Ge3Si5 (R3m, no. 160), -0.8% strain applied along the [0001] axis; r2SCAN; lowest optical phonon at the zone centre (negative if imaginary) 63.93 cm⁻¹
PdNiCl6 (R-3, no. 148); HSE06 (remark: not the ground state); calculated band gap 1.81 eV